Compound; Case; Functional; Remark; E_B(Cu 2p3/2) (E_F = 0, calibrated to one experimental line) [eV]; E_B(Cu 2p3/2) − E_B(substrate Cu 2p3/2) [eV]
bare Cu(100); "surface Cu atom (bonded to 8 Cu, and to Cl and W of the adsorbate; 0.1 Å above the adsorbate-free surface's top heavy atom; one of 2 alike) beside the adsorbed product of the step WCl5 → WCl4* + Cl*, coverage 0.99 per nm²"; RPBE ΔSCF on r2SCAN+rVV10 geometries; "its lab check passed, but had no case like this; may be in another magnetic state; the product may have lower forms"; 932.33; -0.48